Simulation summary

Cu₂NiAg (F-43m); WC; density of states within about 0.2 eV of the Fermi energy: 0.445 states/eV per atom; mean Fermi velocity ⟨v_F⟩: 5.995 10⁵ m/s